DFT results

r2SCAN+rVV10 predicts that the etch step (*NH)2(*O)SiF + HF(g) + H2O(g) → (*NH)(*O)SiF2···*NH2 + H2O(g) (HF adding across the Si-N back bond, with H2O as the proton's relay; NH in place of two of the site's O neighbours) on hydroxylated α-cristobalite SiO2(101) surface with a single-silanol density of 4.9 OH/nm² (1.63 nm² slab cell) has a zero-point correction to the activation barrier (from the adsorbed state) of -0.03 eV, a zero-point correction to the transition-state energy (relative to the separated reactants) of 0.16 eV, a zero-point correction to the co-adsorption energy of both molecules before reaction of 0.20 eV and a zero-point correction to the reaction energy (from the separated reactants to the separated products) of 0.17 eV.

PBEsol ΔSCF on r2SCAN+rVV10 geometries gives a Zr atom (bonded to 4 N, and to Ru of the surface) of intact adsorbed Zr(NMe2)4 on clean Ru(0001) surface (adsorbate coverage of 0.99 per nm²) (remark: not checked against measurements; less sure for a transition metal in a compound) a core-level Zr 3d5/2 binding-energy shift (relative to Zr bonded to 4 N in gaseous Zr(NMe2)4, after adding the adsorbate-free surface's work function) of -0.08 eV.